1. CoSi (P213), Pt on Co's site: r2SCAN relaxation volume (216-site supercell) 7.5 Å³, distance from the defect atom to the nearest Si atom 2.41 Å, Bader charge of the Pt defect atom -1.77 e
2. Pt2Al3 (P-3m1), off-center N_Pt: r2SCAN relaxation volume (180-site supercell) -2.9 Å³, distance from the defect atom to the nearest Al atom 1.85 Å, displacement of the N defect atom from the center of its site 1.23 Å, Bader charge of the N defect atom -2.49 e
3. zircon (ZrSiO4), H–H complex (H_i–H_i), energetically preferred configuration in each charge state: r2SCAN (remark: the pair may not be bound; not checked against measurements) relaxation volume (charge -2, Fermi level at the valence band top) 6.8 Å³, relaxation volume (charge -2, Fermi level at the conduction band bottom) -2.1 Å³, slope of the formation energy with tensile biaxial strain in the (001) plane (charge -2, Fermi level at the valence band top) -88 meV/%, slope of the formation energy with tensile strain under uniaxial stress along [100] (charge -2, Fermi level at the valence band top, minimum over orientations) -71 meV/%, slope of the formation energy with tensile strain under uniaxial stress along [100] (charge -2, Fermi level at the valence band top, maximum over orientations) -14 meV/%
4. rhombohedral lanthanum aluminate (R-3c), Al-site vacancy (VAl), energetically preferred configuration in each charge state: r2SCAN (remark: rough, as the host's stress is far from linear; not checked against measurements) relaxation volume (charge -3, Fermi level at the valence band top) 9.3 Å³, relaxation volume (charge -3, Fermi level at the conduction band bottom) 12.1 Å³, slope of the formation energy with tensile biaxial strain in the (001) plane (charge -3, Fermi level at the valence band top) -168 meV/%, slope of the formation energy with tensile strain under uniaxial stress along [100] (charge -3, Fermi level at the valence band top) -38 meV/%
5. α-Al2O3 (R-3c), F on O's site next to N on O's site, in its lowest form at each charge: DD-r2SCAN (remark: the pair may not be bound; not checked against measurements) relaxation volume (charge +2, Fermi level at the valence band top) 5.8 Å³, relaxation volume (charge +2, Fermi level at the conduction band bottom) 21.9 Å³, slope of the formation energy with tensile biaxial strain in the (001) plane (charge +2, Fermi level at the valence band top) -36 meV/%, slope of the formation energy with tensile strain under uniaxial stress along [100] (charge +2, Fermi level at the valence band top, minimum over orientations) -23 meV/%, slope of the formation energy with tensile strain under uniaxial stress along [100] (charge +2, Fermi level at the valence band top, maximum over orientations) 6 meV/%
6. C54 TiSi2 (Fddd), interstitial F, in the lowest form on its migration path: r2SCAN (remark: a rival form or path lies close; not checked against measurements) relaxation volume 15.3 Å³
7. monoclinic zirconia (P21/c), Cl–F complex (ClO–FO), energetically preferred configuration in each charge state: HSE06 (remark: not checked against measurements) relaxation volume (charge +1, Fermi level at the valence band top) 5.9 Å³, relaxation volume (charge +1, Fermi level at the conduction band bottom) 5.3 Å³
8. bixbyite indium oxide (Ia-3), In-site Co (CoIn), energetically preferred configuration in each charge state: DD-r2SCAN (remark: not checked against measurements) relaxation volume (charge +1, Fermi level at the valence band top) -11.6 Å³, relaxation volume (charge +1, Fermi level at the conduction band bottom) -5.9 Å³
9. silicon (Fd-3m), Zr_Si at the (111) intrinsic stacking fault, charge state 0: r2SCAN (VASP) relaxation volume (far from the fault) 6.6 Å³
10. HZO (Pc), C–F complex (CO–FO), ordered alloy, lowest-energy configuration for each charge state: HSE06 (remark: not checked against measurements) relaxation volume (charge -2, Fermi level at the valence band top) 10.0 Å³, relaxation volume (charge -2, Fermi level at the conduction band bottom) 6.5 Å³
11. MgO (Fm-3m), Al on Mg's site next to a vacancy of Mg, in the lowest form on its migration path: r2SCAN (remark: a rival form or path lies close; not checked against measurements) relaxation volume (charge -1, Fermi level at the valence band top) -1.4 Å³, relaxation volume (charge -1, Fermi level at the conduction band bottom) -11.2 Å³
12. zirconium trialuminide (I4/mmm), antisite Zr on the Al sublattice (ZrAl), Al on 4e sites, Al3Zr prototype (D0_23): r2SCAN relaxation volume (200-site supercell) 10.6 Å³, distance from the defect atom to the nearest Al atom 2.87 Å, displacement of the Zr defect atom from the center of its site 0.19 Å, Bader charge of the Zr defect atom 0.65 e
13. wurtzite aluminum nitride, Al-site Ge (GeAl), energetically preferred configuration in each charge state: DD-r2SCAN (remark: not checked against measurements) relaxation volume (charge -1, Fermi level at the valence band top) 9.0 Å³, relaxation volume (charge -1, Fermi level at the conduction band bottom) 2.0 Å³, slope of the formation energy with tensile biaxial strain in the (001) plane (charge -1, Fermi level at the valence band top) -155 meV/%, slope of the formation energy with tensile strain under uniaxial stress along [100] (charge -1, Fermi level at the valence band top) -55 meV/%
14. IGZO (P2/m), Hf–vacancy complex (HfIn–VZn), no cation disorder, lowest-energy defect geometry at each charge: r2SCAN (remark: not checked against measurements) relaxation volume (charge -1, Fermi level at the valence band top) -3.4 Å³, relaxation volume (charge -1, Fermi level at the conduction band bottom) -6.6 Å³, slope of the formation energy with tensile biaxial strain in the (001) plane (charge -1, Fermi level at the valence band top) -79 meV/%, slope of the formation energy with tensile strain under uniaxial stress along [100] (charge -1, Fermi level at the valence band top) -41 meV/%
15. Rh (Fm-3m), Be on Rh's site: PBEsol (remark: this method missed its lab check) relaxation volume -3.5 Å³, slope of the formation energy with tensile biaxial strain in the (111) plane 96 meV/%, slope of the formation energy with tensile strain under uniaxial stress along [100] 25 meV/%
16. cubic boron arsenide (F-43m), H in an interstitial position (H_i), energetically preferred configuration in each charge state: DD-r2SCAN (remark: not checked against measurements) relaxation volume (charge 0) 8.7 Å³, slope of the formation energy with tensile biaxial strain in the (001) plane (charge 0) -121 meV/%, slope of the formation energy with tensile strain under uniaxial stress along [110] (charge 0, minimum over orientations) -109 meV/%, slope of the formation energy with tensile strain under uniaxial stress along [110] (charge 0, maximum over orientations) -10 meV/%
17. silver (Fm-3m), Si–vacancy complex (SiAg–VAg), at the energy minimum of the migration path: r2SCAN (remark: a rival form or path lies close; the same calculation in PBEsol missed its lab check) relaxation volume -8.2 Å³
18. tungsten (Im-3m), substitutional Nb (NbW): r2SCAN (remark: the same calculation in PBEsol missed its lab check) relaxation volume 1.6 Å³, slope of the formation energy with tensile biaxial strain in the (110) plane -39 meV/%, slope of the formation energy with tensile strain under uniaxial stress along [100] -15 meV/%
19. molybdenum (Im-3m), substitutional In (InMo): PBEsol (remark: this method missed its lab check) relaxation volume 3.7 Å³, slope of the formation energy with tensile biaxial strain in the (110) plane -71 meV/%, slope of the formation energy with tensile strain under uniaxial stress along [100] -31 meV/%
20. beta-gallium oxide (C2/m), Ga-site Bi (BiGa), energetically preferred configuration in each charge state: r2SCAN (remark: not checked against measurements) relaxation volume (charge +2, Fermi level at the valence band top) 10.7 Å³, relaxation volume (charge +2, Fermi level at the conduction band bottom) 25.2 Å³, slope of the formation energy with tensile biaxial strain in the (001) plane (charge +2, Fermi level at the valence band top) -159 meV/%, slope of the formation energy with tensile strain under uniaxial stress along [100] (charge +2, Fermi level at the valence band top) -11 meV/%
21. A-lanthanum oxide, La-site Bi (BiLa), energetically preferred configuration in each charge state: HSE06 (remark: not checked against measurements) relaxation volume (charge +2, Fermi level at the valence band top) 5.0 Å³, relaxation volume (charge +2, Fermi level at the conduction band bottom) 6.7 Å³, slope of the formation energy with tensile biaxial strain in the (001) plane (charge +2, Fermi level at the valence band top) 106 meV/%, slope of the formation energy with tensile strain under uniaxial stress along [100] (charge +2, Fermi level at the valence band top, minimum over orientations) 14 meV/%, slope of the formation energy with tensile strain under uniaxial stress along [100] (charge +2, Fermi level at the valence band top, maximum over orientations) 20 meV/%
22. fluorite-type cobalt disilicide, Pd–vacancy complex (PdCo–VCo), at the energy minimum of the migration path: PBEsol (remark: not checked against measurements) relaxation volume 3.1 Å³
23. beta-Si3N4 (P63/m), interstitial Au, in its lowest form at each charge: r2SCAN (remark: not checked against measurements) relaxation volume (charge -1, Fermi level at the valence band top) 5.5 Å³, relaxation volume (charge -1, Fermi level at the conduction band bottom) 3.2 Å³, slope of the formation energy with tensile biaxial strain in the (001) plane (charge -1, Fermi level at the valence band top) -157 meV/%, slope of the formation energy with tensile strain under uniaxial stress along [100] (charge -1, Fermi level at the valence band top) -45 meV/%
24. alpha-quartz SiO2 (P3221), interstitial H, in its lowest form at each charge: HSE06 (remark: energies and stresses disagree on it; not checked against measurements) relaxation volume (charge +1, Fermi level at the valence band top) -1.2 Å³, relaxation volume (charge +1, Fermi level at the conduction band bottom) 15.6 Å³